BaEu5Ca2Mg4 (space group I4/mmm) by MACE-MPA-0 (machine-learned potential) (remark: doubtful: the cell and its end members may not have kept one structure) → ΔE_mix vs. P4/mmm Ba3CaMg2 and P4/mmm Eu3CaMg2 13.71 meV atom⁻¹